Calculated properties

Q: What does r2SCAN give for a neutral hydrogen interstitial defect in TlCdF2Cl [P4mm, tetragonal] (30-atom cell, from the pure elements) (remark: doubtful: it includes the strain energy of another functional's geometry)?
A: The E_f is 2.08 eV.